1. (111)-oriented silicon with H termination (1 H per surface Si), reaction Si-H* + SiH3(NiPr2) → Si-SiH3* + HNiPr2 (ligand exchange on a hydrogen-ended surface), 1.15 nm² cell: r2SCAN+rVV10 change in the cell's outward dipole (after the step, with any gaseous product gone, from the surface before the step) 0.01 e Å